zinc-blende GaP (F-43m), Cr on Ga's site, charge -2, spin 5/2, about Td symmetry, nucleus: P with 4 Ga at 2.35 to 2.36 Å, 9.74 Å from the atom with the most spin, mean of 12 alike / HSE / net spin on the atom (in its Voronoi cell) 0.002 electrons
reaction 5 Ti(CH3)2Cp2(g) + 13 SiH4(g) → Ti5Si3(s) + 10 cyclo[CH(SiH3)CHCHCHCH](g) + 5 C2H4(g) + 16 H2(g) / optB88-vdW//rev-vdW-DF2 (remark: this method missed its lab check, putting depositions too far uphill) / electronic reaction energy 8.54 eV / reaction free energy with each gas at 1 bar (200 °C) -1.30 eV / reaction free energy with each gas at 1 bar (300 °C) -3.08 eV / reaction free energy with each gas at 1 bar (400 °C) -4.89 eV
monoclinic HfO2 (P21/c), Nb on Hf's site next to a vacancy of O, charge 0, spin 1/2, on the O site with 4 Hf at a mean 2.20 Å, about C1 symmetry, nucleus: Nb with 6 O at 2.04 to 2.24 Å, part of the defect and with the most spin / PBEsol on HSE06 geometries / net spin on the atom (in its Voronoi cell) 0.671 electrons
monoclinic ZrO2 (P21/c), Cl on O's site next to Sc on Zr's site, in its lowest form at each charge / DD-r2SCAN (remark: not checked against measurements) / lowest principal value of the elastic dipole (positive if it expands the crystal) (charge 0) -2.5 eV / middle principal value of the elastic dipole (positive if it expands the crystal) (charge 0) 7.5 eV / highest principal value of the elastic dipole (positive if it expands the crystal) (charge 0) 19.3 eV
corundum (aluminium oxide), Y-for-Al substitution neighboring an Y-for-Al substitution (YAl–YAl), charge +1, spin 1/2, about C1 symmetry, nucleus: O with 2 Al at 1.87 to 1.95 Å and 2 Y at 2.13 to 2.24 Å, 2.23 Å from the atom with the most spin / PBEsol on HSE06 geometries / isotropic ¹⁷O hyperfine coupling a -39.0 MHz / axial ¹⁷O hyperfine coupling b (A∥ = a + 2b) -42.0 MHz / quadrupole coupling eQVzz/h of ¹⁷O -3.62 MHz / net spin on the atom (in its Voronoi cell) 0.262 electrons
O-site N with added H close to the a-HfO2/a-In3GaZn2O8 interface, 2.6 Å deep in a-In3GaZn2O8, measured from interface 1 / HISS (remark: one site in one model; the passivant doesn't stay bonded at the defect; a nearby site is lower; a lower state of another sort isn't counted; includes a wider rearrangement of the stack; the same calculation in HSE06 missed its lab check) / transition level above valence band of amorphous In3GaZn2O8 (+6/+5) 1.43 eV / transition level above valence band of amorphous In3GaZn2O8 (+5/0) 2.09 eV
β-gallia (C2/m, No. 12), N-for-O substitution neighboring a Li-for-Ga substitution (NO–LiGa), C1-symmetric configuration at the O (CN 3) and Ga (CN 4) positions, charge +1 / PBEsol at r2SCAN's lattice / bond length N-O (at the defect) 1.270 Å / mean distance from Li to 2 O neighbours (for the defect's Li) 1.794 Å
zinc-blende SiGe (F-43m), Cr on Si's site, an ordered alloy, charge -1, spin 3/2, about C3v symmetry, nucleus: Cr with 4 Ge at 2.45 to 2.46 Å, part of the defect and with the most spin / HSE (remark: not checked against measurements; may be spin-contaminated) / quadrupole coupling eQVzz/h of ⁵³Cr 33.4 MHz / field-gradient asymmetry η 0.00